Simulation summary

| Compound | Space group | System | Method | Remark | Result |
|---|---|---|---|---|---|
| Ti2SiGe | No. 51 | biaxial ε∥ = +3%, (100) plane | PET-MAD-S 1.6 (machine-learned potential) | doubtful: it relaxed to a cell whose proportions differ from the given one's by over 8% | energy relative to the unstrained structure 4.301 meV/atom; avg. in-plane stress (+ = tension) 1.380 GPa |
| WCr2Si6 | No. 21 | biaxial ε∥ = +1%, (001) plane | MACE-MPA-0+D3(BJ) (machine-learned potential) | - | energy relative to the unstrained structure 3.493 meV/atom; avg. in-plane stress (+ = tension) 4.499 GPa |
| β-NiZn | Pm-3m | -3.6% uniaxial strain along [001] | PBEsol | doubtful | energy relative to the unstrained structure -0.437 meV/atom |
| TiWO5 | No. 31 | +2.4% biaxial strain in (001), no Poisson relaxation | r²SCAN | - | energy relative to the unstrained structure 14.45 meV/atom; avg. in-plane stress (+ = tension) 7.123 GPa |
| ZB InP | - | ε = +2.4% along [001], all other strain components zero | PBE+D3(BJ) | - | energy relative to the unstrained structure 4.127 meV/atom; stress along the uniaxial loading direction (positive for tension) 2.150 GPa |
| Bi3Sb | No. 6 | [001] axis strained uniaxially by +2.25% | PBE+D3 | - | energy relative to the unstrained structure 2.498 meV/atom; stress along the uniaxial loading direction (positive for tension) 0.961 GPa |
| VSi5C6 | No. 115 | ε = +2.25% along [001], all other strain components zero | PBEsol | doubtful | energy relative to the unstrained structure 5.341 meV/atom |
| Ge3Si3N8 | No. 6 | biaxial ε∥ = +1.2%, (100) plane | MACE-MPA-0 (machine-learned potential) | - | energy relative to the unstrained structure 3.647 meV/atom; avg. in-plane stress (+ = tension) 4.168 GPa |
| GaAlO3 | R-3 | -1.5% biaxial strain in the (0001) plane | PBE | - | energy relative to the unstrained structure 6.918 meV/atom; avg. in-plane stress (+ = tension) -7.648 GPa |
| CoFe | Cmm2 | +4.5% biaxial strain in the (010) plane, other dimensions held | MACE-MPA-0 (machine-learned potential) | - | energy relative to the unstrained structure 62.59 meV/atom; avg. in-plane stress (+ = tension) 17.14 GPa |
| GdAlO3 | R-3c | +3% uniaxial strain along [1-100] | rigid-ion Morse (force field) | doubtful: the cells may differ in a second way, such as a distortion that only some of them made, so their differences needn't come from the stated change | energy relative to the unstrained structure 2.492 meV/atom; stress along the uniaxial loading direction (positive for tension) 5.883 GPa |
| Ce3ZrO8 | No. 15 | biaxial ε∥ = +3.6%, (010) plane | PET-OMat-S (machine-learned potential) | - | energy relative to the unstrained structure 31.15 meV/atom; avg. in-plane stress (+ = tension) 9.274 GPa |
| karrooite (MgTi2O5) | - | biaxial ε∥ = +1%, (001) plane | PET-MAD-S 1.6 (machine-learned potential) | - | energy relative to the unstrained structure 2.449 meV/atom; avg. in-plane stress (+ = tension) 3.410 GPa |
| GaAl3N4 | P-4m2 | -2.4% biaxial strain in the (110) plane | PBEsol | - | energy relative to the unstrained structure 11.25 meV/atom; avg. in-plane stress (+ = tension) -7.185 GPa |
| YNi2B2C | No. 139 | ε = -3% along [001], all other strain components zero | MACE-MPA-0 (machine-learned potential) | - | energy relative to the unstrained structure 9.511 meV/atom; stress along the uniaxial loading direction (positive for tension) -9.678 GPa |
| Mo2S3Te | No. 44 | biaxial ε∥ = +1.5%, (010) plane | MACE-MPA-0+D3(BJ) (machine-learned potential) | - | energy relative to the unstrained structure 7.003 meV/atom; avg. in-plane stress (+ = tension) 3.662 GPa |
| SnSi3 | No. 42 | biaxial ε∥ = -0.75%, (010) plane | PBEsol | - | energy relative to the unstrained structure 1.192 meV/atom; avg. in-plane stress (+ = tension) -0.992 GPa |
| CoZnO2 | No. 156 | -3% biaxial strain in (0001), no Poisson relaxation | rigid-ion Morse (force field) | not the ground state | energy relative to the unstrained structure 22.47 meV/atom; avg. in-plane stress (+ = tension) -10.90 GPa |
| argutite (GeO2) | - | +3% [110]/[001] shear strain | PET-OMat-S+D3(BJ) (machine-learned potential) | - | energy relative to the unstrained structure 3.796 meV/atom; shearing stress 4.175 GPa |
| In2NAs | Pmn21 | +2.4% biaxial strain in the (001) plane | PW91 | doubtful | energy relative to the unstrained structure 9.352 meV/atom |
| VCrCl6 | - | sheet, uniaxially strained in-plane by -0.5%, normal to a shortest lattice vector | PET-OMat-S (machine-learned potential) | - | energy relative to the unstrained structure 0.082 meV/atom; uniaxial stress (tension positive) -0.139 N/m |
| rock-salt ScN | Fm-3m | -2.4% uniaxial strain along [110], other dimensions held | SevenNet-l3i5 (machine-learned potential) | - | energy relative to the unstrained structure 8.444 meV/atom; stress along the uniaxial loading direction (positive for tension) -10.10 GPa |
| SnPtSe4 | - | sheet, +1% biaxial strain in its plane | PET-MAD-S 1.6 (machine-learned potential) | - | energy relative to the unstrained structure 2.231 meV/atom; average in-plane stress σ2D (+ tensile, − compressive) 0.846 N/m |
| Ga2In2AsSb3 | No. 6 | -3% biaxial strain in (100), no Poisson relaxation | LDA | - | energy relative to the unstrained structure 23.08 meV/atom; avg. in-plane stress (+ = tension) -4.518 GPa |
| InGaAlAs3 | No. 44 | biaxial ε∥ = +1.5%, (100) plane | PET-OMAD-S (machine-learned potential) | - | energy relative to the unstrained structure 4.223 meV/atom; avg. in-plane stress (+ = tension) 1.794 GPa |
| RuCoNiSi6 | No. 156 | +1.5% biaxial strain in (0001), no Poisson relaxation | PET-OMat-S (machine-learned potential) | - | energy relative to the unstrained structure 5.845 meV/atom; avg. in-plane stress (+ = tension) 4.501 GPa |
| zinc-blende CdSe | - | [110] axis strained uniaxially by +0.5% | rVV10 | - | energy relative to the unstrained structure 0.057 meV/atom; stress along the uniaxial loading direction (positive for tension) 0.187 GPa |
| rhombohedral BaTiO3 | No. 160 | biaxial ε∥ = -3%, (0001) plane | MACE-MPA-0 (machine-learned potential) | - | energy relative to the unstrained structure 24.69 meV/atom; avg. in-plane stress (+ = tension) -10.55 GPa |
| Sr2ScNbO6 | No. 38 | biaxial ε∥ = +1.5%, (010) plane | PBEsol | - | energy relative to the unstrained structure 4.584 meV/atom; avg. in-plane stress (+ = tension) 3.841 GPa |
| ZnHgSSe | No. 25 | +3% biaxial strain in (001), no Poisson relaxation | revPBE | - | energy relative to the unstrained structure 13.84 meV/atom; avg. in-plane stress (+ = tension) 2.735 GPa |
| Ga4Se3S | No. 156 | [1-100] axis strained uniaxially by +1% | PET-OMat-S+D3(BJ) (machine-learned potential) | - | energy relative to the unstrained structure 0.620 meV/atom; stress along the uniaxial loading direction (positive for tension) 0.841 GPa |
| NiPt | No. 156 | biaxial ε∥ = +1.6%, (11-20) plane | MEAM (force field) | - | energy relative to the unstrained structure 6.734 meV/atom; avg. in-plane stress (+ = tension) 5.030 GPa |